Calculated properties

crystal & space group & system & theory & remark & energy of substitution [eV] \\
\hline
WSSe & - & P substituting for S in a sheet, 1 in 12 & DFT-r2SCAN & doubtful: it includes the strain energy of another functional's geometry & 2.0 \\
K2Se & I4/mmm & Bi substituting for Se, under +1.5% of biaxial strain in the (001) plane, 1 in 8 & DFT-PBEsol & - & 3.1 \\
CoSi₂ & #166 & point defect Pd(Co), -1% biaxial strain in the (111) plane, 1/8 doping & SCAN & doubtful: it includes the strain energy of another functional's geometry & 0.5 \\
InN & - & point defect C(N), sublattice concentration 1/18 & MACE-MPA-0 (machine-learned potential) & - & 1.8 \\
B31 NiSi & - & point defect Ga(Si), sublattice concentration 1/16 & DFT-PBE & - & 0.2 \\
Pb5SSe4 & C2/m & Al substituting for Pb (site 1 of 3), 1 in 15 & AM05 & doubtful: it includes the strain energy of another functional's geometry & 0.5 \\
TiTaAl4 & Amm2 & Sc substituting for Ta, 1 in 6 & PET-MAD-S 1.6 (machine-learned potential) & - & -0.4 \\
HfZr₃CN₃ & #156 & point defect P(C), sublattice concentration 1/4 & PET-MAD-S 1.6 (machine-learned potential) & - & 0.9 \\
Si2GeC & P63mc & N substituting for C, 1 in 8 & DFT (LDA) & doubtful: it includes the strain energy of another functional's geometry & -0.5 \\
hexagonal CdS & - & point defect Bi(S), sublattice concentration 1/18 & MACE-MPA-0 (machine-learned potential) & - & 2.1 \\
Co5O8 & F-43m & Cu substituting for Co (4-fold site), 1 in 10 & DFT-PBEsol & - & 0.6 \\
W3MoSSe7 & P3m1 & Re substituting for W (site 3 of 3), 1 in 9 & PBE+D3(BJ) & - & 1.4 \\
4H-SiC & - & point defect N(C) (site 2 of 2), -1% biaxial strain in the (0001) plane, 1/16 doping & DFT-PBE & - & 0.1 \\
HfSeS & #156 & point defect Ga(Hf) (site 1 of 2), sublattice concentration 1/8 & DFT-PBE & doubtful: it includes the strain energy of another functional's geometry & 4.2 \\
ordered PbS₀.₅Se₀.₅ & #166 & point defect P(S), sublattice concentration 1/7 & WC & doubtful: it includes the strain energy of another functional's geometry & 1.8 \\
ordered Zr₀.₅Ti₀.₅O₂ & #119 & point defect Hf(Zr), sublattice concentration 1/5 & PET-OMat-S (machine-learned potential) & - & -0.4 \\